First-principles data

[MACE-MPA-0 (machine-learned potential)] In3GaAs2Sb2 (Pm): bulk elastic modulus = 45 GPa